| compound | space group | system | method | result | measured |
|---|---|---|---|---|---|
| Al | Fm-3m | on the r2SCAN structure | RPA | bulk modulus B0 85 GPa | bulk modulus = 75 GPa (pure, soft) |
| BeAl6O10 | P2_1/c, No. 14 | - | HSE06+D3 | calculated Eg 7.68 eV | - |